With r²SCAN+rVV10 on rescaled r²SCAN geometries, we obtain for the V_C–F complex in C1 N1 Ti2 (#141) (F coordinated to 6 Ti, one N atom shifted from its own site onto the C sublattice, vacancy formation energy included, F referenced to F2 gas and removed C to elemental C) (remark: not checked against measurements) a dissolution energy neglecting zero-point vibrations of -2.79 eV and a solution energy with zero-point vibrational energy (ZPVE) evaluated at the r2SCAN level of -2.77 eV.

Calculations on an Ir atom occupying a Si lattice site in zinc-blende Si0.5Ge0.5 (#216) (ordered compound, not a random alloy, M_tot(q = 0) = 1 μB, M_tot(q = -1) = 0 μB) with HSE06 + one-dimensional multiphonon theory (remark: the same atoms are lower as another defect; the spin is unsure; from an extrapolated curve; other routes probably dominate; such values missed their lab check badly, and real capture can be far faster) yield a direct nonradiative multiphonon hole capture cross section at room temperature, initial charge state -1 of 1.2e-22 cm², a direct nonradiative multiphonon hole capture cross section at T = 450 K, initial charge state -1 of 3.2e-20 cm², a hole trapping coefficient at room temperature via direct multiphonon emission, trap charge state -1 prior to capture of 2e-15 cm³/s and an activation energy of the hole capture cross section near 300 K for charge state -1 of 0.39 eV.